crystal  symmetry  method  remark  mixing energy relative to Ru2Te3 and V2Te3 in the R-3 structure [meV per atom]
VRuTe3  R-3  PET-OMat-S (machine-learned potential)  doubtful: the cell and its end members may not have kept one structure  -6.863